Computed values

| crystal | system | theory | remark | net growth per cycle (GPC) of Mo at 200 °C [atoms/nm²] | net growth per cycle (GPC) of Mo at 300 °C [atoms/nm²] |
|---|---|---|---|---|---|
| Mo thermal ALD on the Mo(110) surface with Mo(acac)3 as the precursor and N2H4 as the co-reactant | doses: 10 Pa for 2 s then 100 Pa for 10 s, with 5 s purges, acac: acetylacetonate | a mean-field microkinetic model on optB88-vdW//rev-vdW-DF2 (worse than guessing on published processes) | this model missed its lab check; the precursor already loosens a ligand as it lands; the model has no sink for the precursor's carbon, so any that stays limits growth; saturation is unsure, as dense layers rebuild the surface; no growth of Mo, with solid C favoured; that may be false, as this functional puts deposition too far uphill | 0.00 | 0.00 |